Q: What does DFT-r2SCAN give for Rh₃NiAl₆ (space group No. 156)?
A: The energy of formation is -0.82 eV/atom.

Task: estimate the DFT-PBEsol result for KAg₃Cl₆ (space group No. 65).
Answer: energy of formation -0.75 eV/atom

Q: What does DFT-PBEsol give for Nb₂Co₃Cu (space group No. 40)?
A: The energy of formation is -0.09 eV/atom.

Task: estimate the vdW-DF-C09 result for Zn₂TaN₃ (space group No. 12) (remark: doubtful: it includes the strain energy of another functional's geometry).
Answer: energy of formation -0.81 eV/atom

Q: What does DFT-r2SCAN give for MgGeAsP (space group No. 24)?
A: The energy of formation is -0.38 eV/atom.

Task: estimate the DFT-r2SCAN result for Hf₂NiGe₂ (space group No. 12).
Answer: energy of formation -0.73 eV/atom

Task: estimate the DFT-PBEsol result for Rh₂Co₄Pt (space group No. 160).
Answer: energy of formation 0.08 eV/atom

Task: estimate the PET-OMAD-S (machine-learned potential) result for AgTaN₂ (space group No. 122).
Answer: energy of formation -0.47 eV/atom